First-principles data

compound, case, theory, remark, Br–Si bond length [Å], perpendicular height above the outermost heavy atom of the adsorbate-free substrate [Å]
bare (1̄11) surface of monoclinic ZrO₂, "Br atom (in Br3Si; bonded to Si; one of 2 alike) of reacted SiBr4 (split into Br3Si (on O and Zr) and Br (on Zr)), adsorbate coverage of 0.75 per nm²", r2SCAN+rVV10, other products may be lower, 2.18, 3.0